When an added F atom (bonded to 2 Al at 1.90 to 1.91 Å with an angle of 169°; 2.9 Å into the amorphous Al2O3 from the interface) at an O vacancy with added 2 F (charge 0; 1.8 Å into the amorphous Al2O3 from the interface) in a stack of amorphous Al2O3 on amorphous SiO2 is calculated with HSE06 (remark: one small model of the interface; includes a wider rearrangement of the stack), the q_IAO(F) in the ground state is -0.50 e. When an added F atom (bonded to 2 Al at 1.89 to 1.91 Å with an angle of 135°; 0.7 Å into the amorphous Al2O3 from the interface) at an O vacancy with added F (charge +1; 0.7 Å into the amorphous Al2O3 from the interface) in a stack of all-amorphous Al2O3-on-InGaZnO4 stack is calculated with HSE06 (remark: one small model of the interface; includes a wider rearrangement of the stack), the q_IAO(F) in the ground state is -0.50 e.